Simulation summary

Within DFT-r2SCAN, Fe15GaGe4 [R-3m] (remark: the crystal is unstable) is found to have an energy given off on taking up solid S of 2.447 eV per S atom.
Within DFT-r2SCAN, Pd$_3$Cu$_5$ [Im$\bar{3}$m, cubic] (remark: the crystal is unstable) is found to have an energy given off on taking up solid S of 0.82 eV per S atom.
Sr2Fe4GeP3 [Amm2] was studied in DFT-r2SCAN (remark: the crystal is unstable), where its energy given off on taking up solid S equals 4.48 eV per S atom.
Within DFT-r2SCAN, CaCuP [P6$_3$/mmc, hexagonal] is found to have an energy given off on taking up solid S of 2.30 eV per S atom and a mass that the first step takes up as S of 11.9 %.